With hybrid DFT (HSE06), we obtain for Ti replacing Y (TiY) (14-fold site) in MgY4Rh5 in P4/mmm, #123 (1 out of 16) a density of states N(E) averaged over approximately EF ± 0.4 eV of 0.300 states/eV per atom.